Calculated properties

formula & symmetry & system & theory & remark & smallest-magnitude principal component of the indium-115 hyperfine interaction [MHz] & ¹¹⁵In A-tensor principal component (middle in magnitude) [MHz] & ¹¹⁵In HFC tensor principal value of greatest magnitude [MHz] \\
\hline
bixbyite In$_2$O$_3$ & No. 206 & Mg$_{In}$-v$_{In}$, charge 0, spin 1, on the In site with 6 O at a mean 2.18 Å and the In site with 6 O at a mean 2.19 Å, about C1 symmetry, nucleus: In with 5 O at 2.08 to 2.18 Å, 3.62 Å from the atom with the most spin & HSE & the isotropic part lacks core polarization & -6.77 & -8.96 & -9.22 \\
InGaZnO$_4$ & No. 10 & Zn$_{In}$ center, Ga and Zn ordered in rows, charge 0, spin 1/2, on the In site with 6 O at a mean 2.19 Å, about C2h symmetry, nucleus: In with 6 O at 2.16 to 2.23 Å, 2.18 Å from the atom with the most spin, mean of 2 alike & HSE & the isotropic part lacks core polarization & -63.5 & -65.4 & -66.0 \\